Simulation summary

r²SCAN+rVV10 gives the reaction Hf(NMe2)4 → C8H23HfN4* + H* (by C-H scission; Hf(NMe2)4 = tetrakis(dimethylamido)hafnium) at a full inhibitor layer of trichloro(propyl)silane (bound by Si(nPr)Cl3 → SiC3H7Cl2* + Cl*; 2.0 per nm²) on clean Cu(111) surface (lateral cell area: 1.48 nm²) (remark: an unconfirmed saddle; the inhibitors move aside, over an unknown barrier) a QTAIM charge of the reacting C atom at the transition state of 0.54 e and a QTAIM charge of the reacting H atom at the transition state of -0.18 e.
r²SCAN+rVV10 predicts that the reaction O-SiMe3* + O → O-SiMe2(CH2)* + OH (hydrogen abstraction by a radical; following O-H* + SiMe3(NMe2) → O-SiMe3* + HNMe2; the grafted Si is bonded to one O of the surface) on α-cristobalite SiO2(101) terminated by 4.9 non-geminal single silanol groups per nm² (1.63 nm² slab cell) has a q_B(reacting C, TS) of -0.81 e, a q_B(reacting H, TS) of 0.24 e and a q_B(reacting O, TS) of -0.28 e.